Within MS2, a 2D form of BiInSb₂Te₆ (remark: doubtful) is found to have a conduction band minimum below the vacuum level of 4.81 eV. the orthorhombic calcium magnesium selenide Ca₂MgSe₃(100) surface (space group Immm) (film thickness 6.1 Å) was studied in LDA, where its conduction band minimum below the vacuum level equals 4.09 eV. Within r2SCAN+D3(BJ)-ATM, the monoclinic MgCd₂STe₂(010) surface (space group Cm) (film thickness 4.4 Å) is found to have a conduction band minimum below the vacuum level of 3.20 eV. Within r2SCAN, the trigonal ordered ZnS₀.₂₅Se₀.₇₅(112̄0) surface (space group P3m1) (film thickness 9.8 Å) is found to have a conduction band minimum below the vacuum level of 3.46 eV.